Simulation summary

With rev-vdW-DF2, we obtain for an ordered monolayer of the sulfonic acid C12H26O3S (R-SO3H → RSO3* + ½ H2, R = dodecyl) on pristine (0001) facet of Co (1-molecule cell, 3.17 molecules/nm²) (remark: this kind of calculation missed its lab check; such tilts were far too large) a chain tilt θt away from the perpendicular to the surface of 51 degrees.

With rev-vdW-DF2, we obtain for an ordered monolayer of the alcohol C8H18O (R-OH → RO* + ½ H2, R = octyl) on pristine (110) facet of W (1-molecule cell, 3.54 molecules/nm²) (remark: this kind of calculation missed its lab check; such tilts were far too large) a chain tilt θt away from the perpendicular to the surface of 53 degrees.

With rev-vdW-DF2, we obtain for an ordered monolayer of the phosphonic acid C8H19O3P (R-PO(OH)2 → RPO3H* + H*, R = octyl, H* on a surface anion) on bare monoclinic WO3(001) substrate (1-molecule cell, 1.84 molecules/nm²) (remark: this kind of calculation missed its lab check; such tilts were far too large; protons moved, so the layer isn't quite the equation's product) a chain tilt θt away from the perpendicular to the surface of 71 degrees.

Calculations on an ordered monolayer of the phosphonic acid C11H25O3P (R-PO(OH)2 → RPO3H* + ½ H2, R = undecyl) on pristine (100) facet of Cu (1-molecule cell, 3.94 molecules/nm²) with rev-vdW-DF2 (remark: this kind of calculation missed its lab check; such tilts were far too large) yield a chain tilt θt away from the perpendicular to the surface of 47 degrees.

With rev-vdW-DF2, we obtain for an ordered monolayer of the carboxylic acid C12H24O2 (R-COOH → RCOO* + H*, R = undecyl, H* on a surface anion) on bare monoclinic HfO2(001) substrate (1-molecule cell, 3.79 molecules/nm²) (remark: this kind of calculation missed its lab check; such tilts were far too large; includes a rearrangement of the surface) a chain tilt θt away from the perpendicular to the surface of 49 degrees.

Calculations on an ordered monolayer of the thiol C11H24S (R-SH → RS* + ½ H2, R = undecyl) on pristine (0001) facet of Ru (1-molecule cell, 5.29 molecules/nm²) with rev-vdW-DF2 (remark: this kind of calculation missed its lab check; such tilts were far too large) yield a chain tilt θt away from the perpendicular to the surface of 3 degrees.

With rev-vdW-DF2, we obtain for an ordered monolayer of the phosphonic acid C18H39O3P (R-PO(OH)2 → RPO3H* + ½ H2, R = octadecyl) on pristine (111) facet of Au (1-molecule cell, 4.58 molecules/nm²) (remark: this kind of calculation missed its lab check; such tilts were far too large; without the herringbone reconstruction) a chain tilt θt away from the perpendicular to the surface of 38 degrees.

Calculations on an ordered monolayer of the alkyne C10H18 (R-C≡CH → RCC* + ½ H2, R = octyl) on bare Mo(110) (3.58 molecules per nm², 1 per cell) with rev-vdW-DF2 (remark: this kind of calculation missed its lab check; such tilts were far too large) yield a chain tilt θt away from the perpendicular to the surface of 50 degrees.